DFT results

We ran RPBE//rev-vdW-DF2 on H2O2(ad) → OOH(ad) + H(ad) on EtCp/Mo(110) (EtCp precoverage 2.3 × 10¹⁴ cm⁻²) (1.75 nm² cell) (remark: any barrier to entering the layer is left out; only an estimate, as no saddle converged) and found that its ETS − E(gas-phase reactant) is 0.40 eV. We ran RPBE//rev-vdW-DF2 on the reaction CH3CH2I* → C2H5* + I* on Ru(0001) precovered with 0.6 p-cymene per nm² (1.59 nm² cell, cymene: p-cymene) (remark: any barrier to entering the layer is left out) and found that its ETS − E(gas-phase reactant) is 0.32 eV. When the step Si2H6* → SiH3SiH2* + H* on EtCp-precovered NiSi(111) (Ni/Si termination, 1.9 EtCp nm⁻²) (1.54 nm² cell) is calculated with optB88-vdW//rev-vdW-DF2 (remark: the same calculation in rev-vdW-DF2 missed its lab check on clean surfaces' barriers; any barrier to entering the layer is left out), the ETS − E(gas-phase reactant) is -0.35 eV. We ran RPBE//rev-vdW-DF2 on the surface reaction HCOOH* → CHOH* + O* over Ir(111) in the presence of 1.9 adsorbed acac groups per nm² (1.61 nm² cell, acac: acetylacetonate) (remark: any barrier to entering the layer is left out) and found that its ETS − E(gas-phase reactant) is 1.14 eV. When the reaction TiF4* → TiF3* + F* on Al-terminated γ-TiAl(110) precovered with 6.6 C2H5 per nm² (1.37 nm² cell) is calculated with RPBE//rev-vdW-DF2 (remark: the surface itself rearranges; the layer rearranges into a higher form than its reference, and a lower one may exist; may include a further rebuilding of the surface; any barrier to entering the layer is left out), the ETS − E(gas-phase reactant) is 1.64 eV. We ran optB88-vdW//rev-vdW-DF2 on the reaction RhCl(PF3)2* → RhCl(PF3)* + PF3* on Rh(100) (remark: the same calculation in rev-vdW-DF2 missed its lab check; it probably has a faster way to split) and found that its ETS − E(gas-phase reactant) is -3.95 eV. We ran RPBE//rev-vdW-DF2 on the reaction ScCp3* → Sc(cyclo[CCHCHCHCH])Cp2* + H* on Al/Sc-terminated Al3Sc(111) precovered with 6.9 CH3 per nm² (2.03 nm² cell) (remark: the surface itself rearranges; the layer rearranges into a higher form than its reference, and a lower one may exist) and found that its ETS − E(gas-phase reactant) is 2.70 eV. When SiHCl3* → SiCl3* + H* over Si-terminated tetragonal MoSi2(112) in the presence of 4.0 N(CH3)2 per nm² (1.24 nm² cell) is calculated with RPBE//rev-vdW-DF2 (remark: the barrier may be too low, as DFT didn't follow the whole path), the ETS − E(gas-phase reactant) is 1.65 eV. We ran r2SCAN+rVV10//rev-vdW-DF2 on the surface reaction SiH2Cl2* → SiH2Cl* + Cl* on the silicon-terminated (111) face of C54-phase TiSi2 at an initial CH3 coverage of 10.3 per nm² (1.36 nm² cell) (remark: the same calculation in rev-vdW-DF2 missed its lab check on clean surfaces' barriers; the layer has a lower arrangement that the search missed; the surface itself rearranges; the layer rearranges into a lower form than its reference; may include a further rebuilding of the surface; the barrier may be too low, as DFT didn't follow the whole path) and found that its ETS − E(gas-phase reactant) is 1.99 eV. We ran RPBE//rev-vdW-DF2 on H loss from Ta(CH3)3Cl2* to give Ta(CH2)(CH3)2Cl2* and H* on the Si-terminated (10-12) facet of TaSi2 already carrying 11.8 Si adatoms per nm² (1.53 nm² cell) (remark: the surface itself rearranges; only an estimate, as no saddle converged) and found that its ETS − E(gas-phase reactant) is 2.22 eV and its ΔETS relative to the clean surface (gas-phase reference for both) is 0.79 eV. When the splitting of surface-bound Si2H6 into adsorbed SiH3SiH2 and one hydrogen adatom on the silicon-terminated (110) face of Mo3Si precovered with 17.0 oxygen atoms per square nanometer (1.35 nm² cell) is calculated with RPBE//rev-vdW-DF2 (remark: the layer has a lower arrangement that the search missed; the barrier may be too high, as the path starts above the reactants' lowest state; the surface itself rearranges; counts from the reactant's rearranged layer; the top may be too high, as its layer is in a higher form than the reactant's; the search may have missed a lower arrangement of the layer; may include a further rebuilding of the surface), the ETS − E(gas-phase reactant) is 4.72 eV. When the reaction Al(Me-amd)(CH3)2* → Al(Me-amd)(CH3)* + CH3* on Al/Cu-terminated θ-CuAl2(101) (Me-amd: N,N'-dimethylacetamidinate) is calculated with RPBE//rev-vdW-DF2, the ETS − E(gas-phase reactant) is 0.40 eV. We ran RPBE//rev-vdW-DF2 on C2H6(a) → C2H5(a) + H(a) on the W(110) facet and found that its ETS − E(gas-phase reactant) is 1.06 eV. When H elimination from adsorbed CH3CHCH2 to adsorbed CH2CHCH2 on Si-terminated PtSi(011) (lattice axes b < a < c) carrying 15.8 preadsorbed Si/nm² (1.58 nm² cell) is calculated with optB88-vdW//rev-vdW-DF2 (remark: the same calculation in rev-vdW-DF2 missed its lab check on clean surfaces' barriers; the barrier may be too high, as the path starts above the reactants' lowest state; the surface itself rearranges; the search may have missed a lower arrangement of the layer), the ETS − E(gas-phase reactant) is -0.03 eV. We ran RPBE//rev-vdW-DF2 on SiHBr3* scission to SiBr3* + H* on Si-terminated ZrSi2 (021) (axis convention c < a < b) and found that its ETS − E(gas-phase reactant) is 0.51 eV. We ran RPBE//rev-vdW-DF2 on the reaction SiH3Cl* → SiH2Cl* + H* on Si-terminated CoSi2(111) precovered with 1.3 iPr-amd per nm² (1.49 nm² cell, iPr-amd: N,N'-diisopropylacetamidinate) (remark: any barrier to entering the layer is left out; DFT didn't follow the whole path) and found that its ETS − E(gas-phase reactant) is 1.45 eV. When the surface reaction SiH3N(CH3)2* → SiH2N(CH3)2* + H* on silicon-terminated NbSi2(10-12) precovered with 3.9 CH3O/nm² (1.53 nm² cell) is calculated with rev-vdW-DF2 (remark: this method missed its lab check on clean surfaces' barriers; the layer rearranges into a higher form than its reference, and a lower one may exist), the ETS − E(gas-phase reactant) is -1.06 eV and the ΔETS relative to the clean surface (gas-phase reference for both) is 0.58 eV. We ran RPBE//rev-vdW-DF2 on WOF4* dissociation into WOF3* and F* on the Si-terminated (112) surface of tetragonal WSi2 with 18.5 preadsorbed W atoms per nm² (1.24 nm² cell) (remark: the layer is metastable; only an estimate, as no saddle converged; the top lies below the separated reactants or products) and found that its ETS − E(gas-phase reactant) is -4.16 eV.